DFT results

HSE12s gives LaRhSn<sub>2</sub> [Cmcm, orthorhombic] a DOS within ~0.2 eV of E<sub>F</sub> of 0.372 states/eV per atom.